DFT results

| Crystal | Space group | Case | Theory | Result |
|---|---|---|---|---|
| ZnTe | F-43m | S on Te's site at the Te core of the 30° Shockley partial, Burgers vector 1/6⟨112⟩, line along ⟨110⟩, glide plane (111), lowest core structure found, one defect per 17.3 Å of line | r²SCAN | nearest-neighbor distance of S at the dislocation core, charge state 0 2.29 angstrom; Löwdin Q(S), core site, charge state 0 -1.06 e; distance from the dislocation core center to the most stable site, q = 0 2.1 angstrom; ΔV/V (Voronoi) of its most favorable site in the clean core (q = 0) 8.0 % |
| Mo | Im3̄m | S_i at the ⟨100⟩ edge dislocation, dislocation with b = ⟨100⟩ lying along ⟨011⟩ in the (011) slip plane, defect–image distance 8.9 Å along the line | GGA-PBEsol | nearest-neighbor distance of S at the dislocation core 2.44 angstrom; q_Löwdin(S) at the dislocation core -0.05 e; distance from the dislocation core center to the most stable site 1.1 angstrom; percentage excess in Voronoi volume at its preferred site in the pristine core 10.3 % |